First-principles data

initially bare Al(110), then modified (added Br: 4.4 per nm²), recoil ejection of Br from the surface, kick along the outward normal to the Br atom, which has 1 Br-Al bond to the surface and is outermost, 0.90 nm² cell at 0 K
functional: r2SCAN meta-GGA
pre-kick Br-Al surface-attachment bond length: 2.31 Å
pre-recoil Bader charge Q_B of the Br that receives the kick: -0.77 e
average QTAIM charge of the Al atoms directly bonded to it before the impulse: 0.67 e